DFT results

Task: estimate the SevenNet-l3i5 (machine-learned potential) result for Bi1 Ca2 Nb1 O6 in P4/mmm.
Answer: lowest optical phonon at the zone centre (negative if imaginary) -248.0 cm⁻¹

Task: estimate the r²SCAN result for Ge1 O6 Si2 in C2.
Answer: theoretical smallest direct gap 5.670 eV

Task: estimate the PBE result for Al3 In2 N8 Sc3 in Cm (+2.25% biaxial strain in the (010) plane).
Answer: hole mass (harmonic mean over directions) 0.510 m_e, energy relative to the unstrained cell 9.101 meV/atom and mean in-plane stress, positive in tension 5.661 GPa

Q: What does PBE give for Na2O in Pnma?
A: The lattice constant a is 6.127 Å, the lattice constant b is 3.755 Å, the lattice constant c is 7.146 Å, the density is 2.504 g/cm³, the mean distance to the nearest neighbour is 2.371 Å and the shortest distance from Na to its first shell of neighbours is 2.367 Å.
In the lab, Na2O (Fm-3m) shows a density of 2.36 g/cm³.